Task: estimate the r2SCAN+rVV10 result for the reaction O-H* + In(NMe2)3 → O-In(NMe2)2* + HNMe2 (first ligand exchange) on hydroxylated β-Ga2O3(010), with 5.8 terminal OH and 5.8 bridging OH per nm² (1.37 nm² cell) (remark: a more strongly bound state lies off this path).
Answer: zero-point correction to the activation barrier (from the adsorbed state) -0.14 eV and zero-point correction to the adsorption energy before reaction 0.08 eV

Task: estimate the r2SCAN+rVV10 result for the reaction SiH2CH3* → SiH2* + CH3* (decomposition of an adsorbed fragment; the group's CH3 moves to a surface Si atom that is two bonds from its site, and its Si atom bonds to a surface Ge atom that is two bonds from its site) at the two atoms of one dimer (Si-SiH2CH3 and Si-H) on otherwise clean Si0.5Ge0.5(001)-2×1, strained to the lattice of Si (−2.0%) (2.36 nm² cell) (remark: one random arrangement of the alloy; the reference surface relaxed to a lower form).
Answer: zero-point correction to the activation barrier -0.04 eV

Task: estimate the r2SCAN+rVV10 result for the reaction O-H* + WF6 → O-WF5* + HF (first ligand exchange) on dried amorphous SiO2, with strained, exposed Si and 1.4 free OH per nm² (1.45 nm² cell) (remark: may bind too strongly, as part of the slab is held; one patch of a glass that a learned potential made).
Answer: zero-point correction to the activation barrier (from the adsorbed state) -0.05 eV and zero-point correction to the adsorption energy before reaction 0.02 eV

Q: What does r2SCAN+rVV10 give for the reaction SiH2Cl2(g) + H* → SiHCl2* + H2(g) (exchange with a surface group; the two bonds swap partners) at a surface Sn atom next to Ge on H-covered Ge(001)-2×1 (2.56 nm² cell)?
A: The zero-point correction to the activation barrier (from the adsorbed state) is -0.05 eV, the zero-point correction to the transition-state energy (relative to the separated reactants) is -0.03 eV, the zero-point correction to the adsorption energy before reaction is 0.02 eV and the zero-point correction to the reaction energy (from the separated reactants to the separated products) is -0.11 eV.

Q: What does r2SCAN+rVV10 give for the reaction O-H* + W(NtBu)2(NMe2)2 → O-W(NtBu)2(NMe2)* + HNMe2 (first ligand exchange) on hydroxylated monoclinic HfO2(-111) with 2.3 terminal and 2.3 bridging OH/nm² (1.31 nm² cell)?
A: The zero-point correction to the activation barrier (from the adsorbed state) is -0.06 eV, the zero-point correction to the transition-state energy (relative to the separated reactants) is -0.04 eV, the zero-point correction to the adsorption energy before reaction is 0.02 eV and the zero-point correction to the reaction energy (from the separated reactants to the separated products) is -0.01 eV.

Q: What does r2SCAN+rVV10 give for the etch step HF(g) → F (on 1 Zn) + H (on 1 S), with the surface's Zn-S parted (HF splitting its H-F bond, starting over Zn and S) on bare ZnS(110) of the F4̄3m zinc-blende polymorph (1.22 nm² cell)?
A: The zero-point correction to the activation barrier (from the adsorbed state) is -0.09 eV, the zero-point correction to the transition-state energy (relative to the separated reactants) is -0.04 eV and the zero-point correction to the adsorption energy before reaction is 0.06 eV.

Q: What does r2SCAN+rVV10 give for the etch step (*C)SiF3 + HF(g) → *CH + SiF4(g) (HF breaking the last Si-C back bond; once the site has reacted with 2 HF) on H-terminated 4H-SiC(0001) (one H per surface Si atom) (0.98 nm² cell) (remark: on the hexagonally stacked one of this polytype's two terraces; other bonds change too; the saddle covers only a later part of the step)?
A: The zero-point correction to the activation barrier (from the adsorbed state) is -0.10 eV and the zero-point correction to the transition-state energy (relative to the separated reactants) is -0.05 eV.

Task: estimate the r2SCAN+rVV10 result for the ligand transfer F* + SiCl4 → Cl* + SiFCl3, which hands Cl to a top Zr atom (originally bonded to 6 F; already with 1 Cl in place of as many F) on β-ZrF4(100) (1.54 nm² cell).
Answer: zero-point correction to the activation barrier (from the adsorbed state) 0.00 eV, zero-point correction to the transition-state energy (relative to the separated reactants) 0.02 eV, zero-point correction to the adsorption energy before reaction 0.02 eV and zero-point correction to the reaction energy (from the separated reactants to the separated products) 0.02 eV

Q: What does r2SCAN+rVV10 give for the reaction CH3* + H* → CH4(g) (recombinative desorption) at two bonded surface atoms (C-CH3 and C-H) on otherwise H-covered diamond(110) (1.07 nm² cell) (remark: the saddle covers only part of the step)?
A: The zero-point correction to the activation barrier (from the start of the path) is -0.35 eV.

Q: What does r2SCAN+rVV10 give for the etch step (*N)2(*NH)SiF + H2O(g) → (*N)(*NH)SiF(OH) + *NH (H2O breaking the Si-N back bond (to *N)) on amorphous Si3N4 surface with 4.3 F/nm² and 4.3 NH/nm² (at the Si that starts bonded to F at 1.59, N at 1.69, N at 1.80 and N at 1.84 Å, whose 1.84 Å bond breaks, 1.16 nm² cell) (remark: one patch of a glass that a learned potential made; one site of one small amorphous model; the surface is metastable, as it has a lower form)?
A: The zero-point correction to the activation barrier (from the adsorbed state) is 0.02 eV, the zero-point correction to the transition-state energy (relative to the separated reactants) is 0.12 eV and the zero-point correction to the adsorption energy before reaction is 0.1 eV.

Q: What does r2SCAN+rVV10 give for the reaction AlCH3(g) + H* → AlH(CH3)* (insertion in a surface bond) at a surface Ga atom on H-covered GaN(0001) surface (H on three top atoms in four, 1.05 nm² cell)?
A: The zero-point correction to the activation barrier (from the adsorbed state) is -0.07 eV, the zero-point correction to the transition-state energy (relative to the separated reactants) is 0.04 eV, the zero-point correction to the adsorption energy before reaction is 0.11 eV and the zero-point correction to the reaction energy (from the separated reactants to the product) is 0.09 eV.

Task: estimate the r2SCAN+rVV10 result for the reaction O-H* + Ti(OiPr)4 → O-Ti(OiPr)3* + iPrOH (first ligand exchange) on hydroxylated monoclinic ZrO2(-111), with 4.5 bridging OH per nm² (1.33 nm² cell).
Answer: zero-point correction to the activation barrier (from the adsorbed state) -0.10 eV, zero-point correction to the transition-state energy (relative to the separated reactants) -0.11 eV and zero-point correction to the reaction energy (from the separated reactants to the separated products) 0.01 eV

Task: estimate the r2SCAN+rVV10 result for the reaction H2(g) + Cl* → H* + HCl(g) (exchange with a surface group; the molecule's H atom bonds to the surface group's Cl atom, and the rest of the molecule stays on the surface) at a surface Al atom on otherwise clean AlSb(110) surface (a neighbouring Sb bears H, 1.61 nm² cell).
Answer: zero-point correction to the activation barrier (from the start of the path) 0.02 eV, zero-point correction to the transition-state energy (relative to the separated reactants) 0.08 eV and zero-point correction to the reaction energy (from the separated reactants to the separated products) 0.05 eV

Q: What does r2SCAN+rVV10 give for the reaction CH3* + H* → CH4(g) (recombinative desorption) at two bonded surface atoms (In-CH3 and P-H) on otherwise clean InP(110) (1.47 nm² cell)?
A: The zero-point correction to the activation barrier is -0.09 eV and the zero-point correction to the reaction energy (to the separated products) is 0.03 eV.

Q: What does r2SCAN+rVV10 give for the reaction In(CH3)2* → InCH3* + CH3* (decomposition of an adsorbed fragment; the group's CH3 moves to a surface In atom that is three or more bonds from its site, and its In atom bonds to a surface In atom that is bonded to its site) at two bonded surface atoms (In-CH3 and As-In(CH3)2) on otherwise clean InAs(110) (1.57 nm² cell)?
A: The zero-point correction to the activation barrier is -0.01 eV and the zero-point correction to the reaction energy is 0.00 eV.

Task: estimate the r2SCAN+rVV10 result for the etch step *OH + *OH → *O + H2O(g) (H2O forming from OH and a neighbouring OH; once the site has reacted with 2 HCl) on bare IrO2(110) (1.20 nm² cell) (remark: the initial surface may have a lower form).
Answer: zero-point correction to the activation barrier -0.19 eV